First-principles data

Task: estimate the PBEsol result for CaF2 in Pmc21.
Answer: formation energy -3.88 eV per atom
As measured, CaF2 (fluorspar, Fm-3m) has a formation enthalpy of -1214 kJ/mol.

Q: What does MACE-MPA-0 (machine-learned potential) give for substitutional antimony on the germanium site (Sb<sub>Ge</sub>) (site 5 of 5) in Ge5 Si3 in P3m1 (1 of 20 replaced)?
A: The substitutional energy is 0.51 eV.

Task: estimate the PBE result for Ge1 S3 Sc2 Se1 in Imm2.
Answer: volumetric mass density 3.677 g/cc, average nearest-neighbor distance 2.513 Å, lattice constant a 5.336 Å, b-axis lattice constant 5.362 Å, unit-cell edge length c 10.66 Å and mean separation ⟨d⟩ between selenium and its 4 closest neighbors 2.683 Å

Task: estimate the r²SCAN result for orthorhombic potassium metaniobate (with -1% equibiaxial strain applied parallel to (100)).
Answer: computed maximum gap around the Fermi energy 2.209 eV and computed energy gap between occupied and unoccupied states 2.209 eV

Task: estimate the PBE result for the (001) face of tetragonal Cs<sub>2</sub>AgF<sub>4</sub> (slab thickness = 14.8 Å).
Answer: average nearest-neighbor distance 2.473 Å, separation of the film's two opposite outermost atomic planes 11.80 Å and min. internuclear distance 2.185 Å

Task: estimate the PBEsol result for the (11-20) face of C3 N1 Ti4 in R-3m (slab thickness = 4.5 Å).
Answer: average nearest-neighbor distance 2.086 Å, separation of the film's two opposite outermost atomic planes 3.082 Å and min. internuclear distance 2.034 Å

Task: estimate the r²SCAN result for the (100) face of Al1 As1 In2 P2 in Imm2 (slab thickness = 8.3 Å).
Answer: E<sub>vac</sub> − E<sub>CBM</sub> 3.82 eV

Task: estimate the LDA result for the (11-20) face of Ca1 Ga1 Ge1 H1 in P3m1 (slab thickness = 6.2 Å).
Answer: VBM depth below vacuum 4.17 eV

Task: estimate the PBE+D3(BJ) result for a freestanding sheet of CdI2-type hafnium(IV) sulfide (layer number N = 1).
Answer: VBM depth below vacuum 6.33 eV

Q: What does PW91 give for C1 Ta1 V1 in P3m1?
A: The density of states N(E) averaged over approximately E<sub>F</sub> ± 0.2 eV is 0.393 states/eV per atom and the average band velocity magnitude at E<sub>F</sub> is 2.548 10⁵ m/s.

Q: What does PBE give for the neutral lithium interstitial (Li<sub>i</sub>) in Bi2 O6 Pb1 Ti1 in R3 (pure-element reservoirs, 30-atom supercell) (remark: doubtful: it includes the strain energy of another functional's geometry)?
A: The formation energy is -0.39 eV.

Task: estimate the HSE06@PBE result for the (100) face of Al1 As5 Ga4 in I-4 (slab thickness = 18.0 Å).
Answer: E<sub>vac</sub> − E<sub>CBM</sub> 3.79 eV